DFT results

Within r²SCAN, a near-interface O interstitial at Al2SiO5 on GaN(0001) (5.4 Å into the GaN from interface 2, the N face, (000-1), of GaN against Al2SiO5, bonded to 4 Ga at charge +2, bonded to 3 Ga at charge -2) (remark: one site in one model; a metastable level in HSE06; the same calculation in HSE06 missed its lab check) is found to have a defect transition level (-1/-2) above EV of GaN of 1.64 eV.
Within HSE06, the N_O defect near the interface of SiO2 with the polar faces of GaN (2.6 Å deep in a-SiO2 on N-face GaN (000-1), interface 2, 2 Si neighbours) (remark: one site in one model; includes a wider rearrangement of the stack; not converged with the cell's size; this method missed its lab check) is found to have a defect transition level (+3/+2) above EV of GaN of 0.39 eV, an Ec − E(+3/+2), GaN of 2.82 eV, a (+3/+2) charge transition level above the a-SiO2 VBM of 1.43 eV, a conduction band minimum of amorphous SiO2 minus the (+3/+2) charge transition level of 6.04 eV, a defect transition level (+2/+1) above EV of GaN of 0.72 eV and an Ec − E(+2/+1), GaN of 2.49 eV.